| formula | case | method | remark | result |
|---|---|---|---|---|
| monoclinic hafnium(IV) oxide | Lu-for-Hf substitution paired with a Sn-for-Hf substitution, global-minimum configuration found for each charge state | HSEsol | not checked against measurements | relaxation volume (charge 0) 6.9 Å³ |
| 4H-carborundum | Al-for-Si substitution paired with a Mg-for-Si substitution, global-minimum configuration found for each charge state | DD-r2SCAN | the spin is unsure; not checked against measurements | relaxation volume (charge 0) 11.0 Å³; slope of the formation energy with tensile biaxial strain in the (001) plane (charge 0) -300 meV/%; slope of the formation energy with tensile strain under uniaxial stress along [100] (charge 0, minimum over orientations) -123 meV/%; slope of the formation energy with tensile strain under uniaxial stress along [100] (charge 0, maximum over orientations) -113 meV/% |